{"compound": "NaBa2ReO6", "space_group": "Fm-3m", "system": "(100) surface, ending in half a plane of Ba over O", "method": "r2SCAN", "occupied surface-state level above the bulk VBM [eV]": 0.14, "mean tensile surface stress (τ_11 + τ_22)/2 [N/m]": -0.3}
{"compound": "SrLa2S2F4", "space_group": "I4/mmm", "system": "self-trapped hole", "method": "r2SCAN", "trapping energy E_trap [eV]": 0.34, "trap level above the valence band edge [eV]": 1.22, "distortion energy E_dist [eV]": 0.88}
{"compound": "KZn2(BO3)Cl2", "space_group": "#155", "system": "S_Cl", "method": "r2SCAN with HSE06 band edges", "remark": "further charges may be stable", "ZPL energy for hole capture by the -1 charge state [eV]": 2.94, "Franck-Condon shift d_FC for capture of a hole by a center of charge -1 [eV]": 0.82, "average phonon energy for hole capture in charge state -1 [meV]": 44, "lower-bound Huang-Rhys factor for capture of a hole by the defect with charge -1": 18.5, "classical nonradiative hole-trapping barrier (defect charge -1 before capture) [eV]": 1.36, "emission maximum assuming radiative hole capture by a center of charge -1 [eV]": 2.11}
{"compound": "(011)-oriented Ba6As2PN surface", "space_group": "#14", "system": "top layer a half layer of Ba, then BaAs, from the bulk band edges", "method": "r2SCAN+rVV10", "ionization energy [eV]": 2.35}